Calculated properties

Within an optimally tuned hybrid (PBE-based), orthorhombic silicon(IV) selenide in #72 is found to have a tuned share of exact exchange at short range of 36.8 % and a spread of the Wannier function that it's tuned on of 2.16 Å².

beta-germanium disulphide in #14 was studied in an optimally tuned hybrid (PBE-based), where its tuned share of exact exchange at short range equals 32.3 % and its spread of the Wannier function that it's tuned on equals 1.91 Å².

Within an optimally tuned hybrid (PBE-based), cubic NaLi2Sb in #225 is found to have a tuned share of exact exchange at short range of 41.2 % and a spread of the Wannier function that it's tuned on of 3.43 Å².

orthorhombic lithium selenoindate was studied in an optimally tuned hybrid (PBE-based), where its tuned share of exact exchange at short range equals 34.1 % and its spread of the Wannier function that it's tuned on equals 2.36 Å².

monoclinic magnesium dimolybdate in #14 was studied in an optimally tuned hybrid (PBE-based), where its tuned share of exact exchange at short range equals 24.4 % and its spread of the Wannier function that it's tuned on equals 1.02 Å².

Within an optimally tuned hybrid (PBE-based), rhombohedral GaAlAsP in #160 is found to have a tuned share of exact exchange at short range of 30.4 % and a spread of the Wannier function that it's tuned on of 2.93 Å².

Within an optimally tuned hybrid (PBE-based), tetragonal Na3W2N5 in #80 is found to have a tuned share of exact exchange at short range of 18.3 % and a spread of the Wannier function that it's tuned on of 1.72 Å².

monoclinic SrP3 in #12 was studied in an optimally tuned hybrid (PBE-based), where its tuned share of exact exchange at short range equals 18.8 % and its spread of the Wannier function that it's tuned on equals 2.44 Å².